{"formula": "AlNiCrTi", "sg": "F-43m", "xc": "HSE06", "min. optical phonon freq. at Γ (imag. as negative) [1/cm]": 146.9}
{"formula": "SiO2", "sg": "I-42d", "case": "+3% uniaxial strain along [110], other dimensions held", "xc": "r2SCAN+D3(BJ)", "min. optical phonon freq. at Γ (imag. as negative) [1/cm]": 135.7, "average high-frequency dielectric constant": 2.151, "static refractive index n(0) averaged over directions": 1.467, "measured": "unstrained SiO2 (amorphous): electronic permittivity 2.098 (extrapolated from visible refractive index, refractive index dispersion); unstrained SiO2 (quartz, P3121): refractive index 1.552 (single crystal, at 515 nm)"}
{"formula": "PbCs2Cl2At2", "sg": "I4/mmm", "case": "at 3 GPa", "xc": "PET-MAD-S 1.6 (machine-learned potential)", "min. optical phonon freq. at Γ (imag. as negative) [1/cm]": 21.74}
{"formula": "ZnCd2PbSe4", "sg": "Pm", "case": "+2.4% biaxial strain in the (001) plane", "xc": "PBEsol", "min. optical phonon freq. at Γ (imag. as negative) [1/cm]": 20.04}